adsorbed HCO on Ru(0001) with preadsorbed O at 9.8 atoms/nm² (cell cross-section 1.02 nm^2) was studied in rev-vdW-DF2 (remark: this method missed its lab check on clean surfaces), where its formation energy (against CH4(g), H2O(g) and H2(g)) equals 1.64 eV. the clean Cu(100) surface after uptake of 15.8 F atoms/nm² (1.01 nm^2 surface supercell) was studied in rev-vdW-DF2//r²SCAN+rVV10 (remark: a rebuilt layer, which a real surface needn't reach; r2SCAN+rVV10 missed its lab check on level shifts), where its work function equals 6.75 eV and its change in work function from the unmodified surface equals 1.99 eV. Co substituting for Si at the (131) twin boundary in C54 TiSi₂ (solute coverage 2.74 nm⁻², axes a < b < c) was studied in PBEsol + Landauer transport (remark: the same calculation in r2SCAN missed its lab check on pure metals' clean boundaries; may not be converged), where its specific resistance added to the clean boundary's equals 0.090 fΩ m², its specific resistance equals 2.01 fΩ m², its mean electron reflection probability equals 55.7 % and its Landauer conductance per area equals 0.2763 ×10¹⁵ S/m². Within HSE06 hybrid DFT, Sb migration by the interstitial mechanism in rhombohedral LaAlO3 (R-3c) (path: the lowest for long-range travel, charge +3) (remark: an unconfirmed saddle; not checked against measurements) is found to have a migration barrier of 1.90 eV. The recoil ejection of AlBr from the surface of initially bare Al(111), then modified (added Br: 1.2 per nm²) (kick along the outward normal to the group AlBr as a whole, which has 6 Al-Al bonds to the surface and whose Al lies 2.37 Å below the highest atom, 0.83 nm² cell at 0 K, one trajectory after a recoil of 2.963 eV) was studied in r²SCAN molecular dynamics, where its force pulling the AlBr back (at 23.37 fs) equals 0.51 eV/Å, its force pulling the AlBr back (at 46.72 fs) equals 1.03 eV/Å, its force pulling the AlBr back (at 70.09 fs) equals 1.49 eV/Å, its force pulling the AlBr back (at 101.26 fs) equals 1.38 eV/Å, its force pulling the AlBr back (at 144.11 fs) equals 0.77 eV/Å and its force pulling the AlBr back (at 202.55 fs) equals 0.31 eV/Å. an O dangling bond (backed by three Hf) with Cl in place of the O near the interface of amorphous HfO2 on monolayer MoS2 (1.5 Å into the amorphous HfO2 from interface 2) was studied in HSE06+D3(BJ) (remark: one site in one model; not checked against measurements), where its passivation reaction energy (negative if exothermic) exchanging atoms with Cl2 molecules and O2 molecules (Fermi level at mid-gap of monolayer MoS2) equals -0.52 eV. Within r2SCAN meta-GGA, a Ga atom (bonded to 4 O; 3.97 Å from the defect) at an O vacancy (charge +2; the missing O was bonded to 3 Ga; nearest metals Ga at 1.4 Å, Ga at 2.2 Å, Ga at 2.4 Å, Ga at 3.4 Å and Ga at 3.5 Å) in amorphous In-Ga oxide (In:Ga = 1:5) (remark: such values missed their lab check; a learned potential made the glass; the structure isn't a minimum in HSE06; includes a lasting rearrangement of the glass; the sign means little, as η is near 1) is found to have a quadrupole coupling C_Q of ⁷¹Ga of -15.8 MHz and a field-gradient asymmetry η of 0.92. An O atom (bonded to 1 In and 2 Ga at 1.82 to 2.08 Å) in amorphous 3:1:1 indium-gallium-zinc oxide (quenched sample no. 8, free of defects) was studied in r²SCAN with semicore states (remark: such values missed their lab check; a learned potential made the glass), where its quadrupole coupling C_Q of ¹⁷O equals 5.79 MHz. Within r2SCAN meta-GGA, cubic ZrN (Fm-3m) (under [110] uniaxial tensile stress) is found to have a strain energy (at 15% tensile strain) of 235.6 meV/atom, a strain energy (at 17.5% tensile strain) of 304.7 meV/atom and a strain energy (at 20% tensile strain) of 377.5 meV/atom. the pre-reactive complex for the protonolysis reaction TaF₅ + CH₃SH → Ta(CH₃S)F₄ + HF in the gas phase (multiplicity: singlet) was studied in PW6B95-D3(BJ)//ωB97X-D3(BJ) (remark: not checked against measurements), where its enthalpy at 298 K relative to the separated reactants equals -77.8 kJ/mol. Within r2SCAN meta-GGA, an In atom (bonded to 5 O; 3.03 Å from the defect) at an O vacancy with one H 2.5 Å away (charge -1; as H on metal; the missing O was bonded to 3 In and 1 Ga; the metals nearest to the vacant site are Ga at 1.6 Å, In at 2.1 Å, In at 2.2 Å, In at 2.4 Å and In at 3.6 Å) in amorphous 10:1:1 indium-gallium-zinc oxide (remark: such values missed their lab check, which had only other elements; a learned potential made the glass; the structure isn't a minimum in HSE06; metals trap two of the electrons, and in HSE06 such forms are almost never as stable as charge +1) is found to have a quadrupole coupling C_Q of ¹¹⁵In of -203 MHz and a field-gradient asymmetry η of 0.83. Within LAK on r²SCAN geometries, an O atom (bonded to 3 In and 1 Ga at 2.04 to 2.27 Å) in amorphous In-Ga oxide (In:Ga = 3:1) (defect-free, quenched sample 5) (remark: such values missed their lab check; a learned potential made the glass; the sign means little, as η is near 1) is found to have a quadrupole coupling C_Q of ¹⁷O of 2.00 MHz. Within r2SCAN meta-GGA, fluorine substituting for oxygen in amorphous InGaZnO₄ with a low density of 5.53 g/cm³ (O site originally coordinated by Ga (1.90 Å), two Zn (2.02 and 2.12 Å) and In (2.11 Å)) (remark: a learned potential made the glass; not checked against measurements; one site in one model; it settled at another place or with other bonds) is found to have a Fermi level, counted upwards from the conduction band minimum, at which the ion takes two electrons and parts into a neutral O vacancy and a distant ion (charge +1) of 0.61 eV. Palladium hopping between interstitial positions in cubic Nb (Im-3m) was studied in RPBE on r²SCAN geometries (remark: not checked against measurements; activation energies built on it missed their lab check), where its migration barrier (in all three dimensions) equals 0.20 eV. Ir self-diffusion along the coincidence interface of Ir(111) with Ta-terminated WC-type TaN(0001) (matched at 16:13 surface cells, rotated by 13.9°, TaN strained by 2.7% and 2.7%) was studied in RPBE (remark: the same calculation in r2SCAN missed its lab check; an idealized interface), where its formation energy of the Ir vacancy equals 1.07 eV and its formation energy of the Ir self-interstitial equals 3.86 eV. An In atom (with a share of the trapped electrons; neighbours O at 2.14, 2.15, 2.18 and 2.39 Å; nearest metal In at 2.98 Å; 2.41 Å from the defect) at interstitial H (charge -1; as a hydroxyl; nearest metals In at 2.4 Å, In at 2.5 Å, Zn at 2.6 Å, In at 2.7 Å and In at 2.8 Å) in amorphous InZnO_x (In/Zn = 2/1) was studied in r²SCAN ΔSCF (remark: not checked against measurements; a learned potential made the glass; it may ionize in a larger cell; metals trap two of the electrons, and in HSE06 such forms are almost never as stable as charge +1; includes a lasting rearrangement of the glass; without the cell's charged background, about 0.2 eV higher per unit of positive charge), where its core-level In 3d binding-energy shift (relative to its element's mean in the defect-free film) equals -0.25 eV. Within r2SCAN meta-GGA, an iron substitutional on yttrium in rhombohedral YOF is found to have a distance from the Fe atom to its nearest neighbour, O (charge -3) of 1.95 Å and a displacement of the Fe atom from the lattice site (charge -3) of 1.15 Å. Within r²SCAN on r²SCAN+rVV10 geometries, a Sn atom (in C6H18N3Sn; bonded to 3 N) of the adsorbed product of the step Sn(NMe2)4 → Sn(NMe2)3* + NMe2* on pristine TiN (100) facet (coverage 0.86 × 10¹⁴ cm⁻²) (remark: the product may have lower forms) is found to have a Bader charge of Sn (ground state) of 1.13 e, a Bader charge of Sn (with the core hole, counting its charge) of 1.21 e and an adsorbate's gain of Bader electrons with the core hole (which overstates the charge transfer) of 0.74. a 2-atom rhenium nucleus on the clean InP(110) surface (lowest-energy configuration found, surface reaction allowed) was studied in rev-vdW-DF2 (remark: the same calculation in r2SCAN+rVV10 missed its lab check; may include a change of the surface itself; an atom lies within the surface; it reacts with the surface, and a lower structure may well be missing), where its binding energy per atom against isolated adatoms (positive if bound) equals 1.00 eV, its energy per atom relative to the bulk metal equals 2.01 eV and its binding energy per atom against free atoms (positive if bound) equals 6.08 eV. Within HSE06 on r²SCAN geometries, an O atom (bonded to 1 In and 3 Zn; 3.47 Å from the defect) at an O vacancy with one H 4.2 Å away (charge -1; as H on metal; the missing O was bonded to 1 In and 3 Zn; the metals nearest to the vacant site are Ga at 1.5 Å, In at 1.8 Å, Zn at 2.5 Å, Zn at 2.6 Å and Zn at 3.3 Å) in amorphous 1:1:4 indium-gallium-zinc oxide (remark: such values missed their lab check; a learned potential made the glass; metals trap two of the electrons, and in HSE06 such forms are almost never as stable as charge +1) is found to have a quadrupole coupling C_Q of ¹⁷O of -1.95 MHz. Within HSE06 hybrid DFT, interstitial H near the interface of SiO2 on 4H-SiC(1-100) (1.8 Å into the 4H-SiC from interface 2, bonded to 1 Si at charge +1, bonded to 1 Si at charge -1) (remark: one site in one model; involves a charge that breaks a bond of the interface's own; the defect moves or rebonds away from this site; this method missed its lab check) is found to have an isotropic C-13 hyperfine coupling of the atom with the most spin (charge state 0) of 69.3 MHz. Within rev-vdW-DF2, adsorbed H₂ on Ir(211) with preadsorbed O at 9.1 atoms/nm² (cell cross-section 1.09 nm^2) (remark: this method missed its lab check on clean surfaces; a pose with a barely broken bond is lower; an adsorbed state may be short-lived; the layer has a lower arrangement that the search missed; the search may have missed a lower arrangement of the layer) is found to have an adsorption energy (negative if bound) of -0.09 eV. diffusion of the pair of substitutional Ta and a vacancy on Si sites along the (112)[1-10] symmetric tilt grain boundary in C11b MoSi2 was studied in RPBE (remark: not checked against measurements), where its migration barrier (along [1-10]) equals 3.40 eV, its migration barrier (along [11-1]) equals 4.65 eV, its migration barrier in the easiest direction minus the bulk's equals 2.25 eV and its migration barrier in the easiest direction minus the bulk's, plus the segregation energy equals -0.30 eV. gaseous Ge(NHMe)(NEtMe) (name: (ethylmethylamido)(methylamido)germanium) was studied in binary-encounter-Bethe (BEB) theory on G0W0 levels//ωB97X-D3(BJ) (remark: this method missed its lab check), where its peak total electron-impact ionization cross section equals 21.2 Å².